r²SCAN gives EuPdZn (space group Pnma) a partial DOS of Eu 5d states at EF per eV and Eu atom of 0.60, a partial DOS of Eu 4f states at EF per eV and Eu atom of 0.46, a partial DOS of Pd 4d states at EF per eV and Pd atom of 0.13 and a partial DOS of Zn 3d states at EF per eV and Zn atom of 0.006.
r2SCAN+U+rVV10 predicts that CuNi2Br6 (space group P-1) has a conduction-band mass along the layers of 6.2 m₀, a DOS effective mass md* of the conduction band of 6.0 m₀, an effective density of states for electrons at T = 300 K of 3.7e+20 cm^-3, an energy distance to the next-lowest conduction band with the same spin orientation of 0.01 eV, a mh* of 1.7 m₀ and an in-plane hole mass of 1.3 m₀.
r²SCAN predicts that Ni6GeTe2 (space group I4mm) has a Drude plasma energy ħΩ_p of 3.56 eV, a root-mean-square Fermi velocity of 3.62 ×10⁵ m/s, a ρλ of 15.0 ×10⁻¹⁶ Ω m², a minimum plasma energy ħω_p of 2.06 eV, a largest principal plasma frequency of 4.11 eV and a ρλ product along the best axis of 11.3 ×10⁻¹⁶ Ω m².
r²SCAN gives MgGeO3 (space group Pbca) an elastic constant C11 of 214 GPa, an elastic constant C12 of 73.9 GPa, an elastic constant C13 of 69.9 GPa, an elastic constant C22 of 222 GPa, an elastic constant C23 of 82.9 GPa and an elastic constant C33 of 177 GPa.